Computed values

Calculations on Co$_{3}$Pb (Cmcm) with GGA-PBEsol yield a B$_{0}$ of 138 GPa.
With rVV10, we obtain for TaPtS4 (P2/m) (at 2 GPa) a mean density of states in a window of roughly ±0.2 eV centred on E$_{F}$ of 0.580 states/eV per atom.